Calculated properties

gaseous WO2(OMe)⁻, singlet, anion of: methoxodioxotungsten; ωB97X-D3(BJ); Hirshfeld atomic charge of W 0.24 e; Hirshfeld charge q per single-atom O ligand on the central W -0.49 e; total Hirshfeld charge of the OCH₃ ligand -0.27 e
gaseous WSF2⁻, doublet, anion of: difluorosulfidotungsten; ωB97X-D3(BJ); Hirshfeld atomic charge of W 0.06 e; Hirshfeld atomic charge of S -0.48 e; Hirshfeld charge on each F atom -0.29 e; net Hirshfeld spin population at the W site 0.93; net Hirshfeld spin population at the S site -0.03; Hirshfeld spin population on each F atom 0.05
gaseous WOF4(NHMe2), name: (dimethylamine)tetrafluorooxotungsten; ωB97X-D3(BJ); Hirshfeld atomic charge of W 0.88 e; Hirshfeld atomic charge of O -0.28 e; Hirshfeld charge on each F atom -0.21 e; Hirshfeld charge on the dimethylamine ligand 0.23 e
gaseous WBr5⁺, singlet, cation of: tungsten pentabromide; ωB97X-D3(BJ); Hirshfeld atomic charge of W 0.50 e; lowest Hirshfeld partial charge on any Br atom 0.07 e; highest Hirshfeld charge on any Br atom 0.12 e
gaseous WH2Cl4⁺, doublet, rearranged, cation of: tetrachlorodihydridotungsten; ωB97X-D3(BJ); Hirshfeld atomic charge of W 0.62 e; Hirshfeld charge on each H atom 0.06 e; lowest Hirshfeld partial charge on any Cl atom 0.05 e; highest Hirshfeld charge on any Cl atom 0.07 e; net Hirshfeld spin population at the W site 0.72; Hirshfeld spin population on each H atom 0.00
gaseous WO(OH)2, name: dihydroxooxotungsten; ωB97X-D3(BJ); Hirshfeld atomic charge of W 0.53 e; Hirshfeld charge on the terminal O atom bonded to the central W -0.34 e; partial charge per OH ligand by Hirshfeld partitioning -0.10 e
gaseous WHF3⁺, doublet, cation of: trifluorohydridotungsten; ωB97X-D3(BJ); Hirshfeld atomic charge of W 1.17 e; Hirshfeld atomic charge of H 0.03 e; lowest Hirshfeld partial charge on any F atom -0.08 e; highest Hirshfeld charge on any F atom -0.06 e; net Hirshfeld spin population at the W site 0.84; net Hirshfeld spin population at the H site 0.01
gaseous WOCl4(C2H4)⁻, doublet, anion of: tetrachloro(ethylene)oxotungsten; ωB97X-D3(BJ); Hirshfeld atomic charge of W 0.49 e; Hirshfeld atomic charge of O -0.30 e; Hirshfeld charge on each Cl atom -0.27 e; stockholder (Hirshfeld) charge on the coordinated ethene -0.09 e; net Hirshfeld spin population at the W site 0.81; net Hirshfeld spin population at the O site -0.03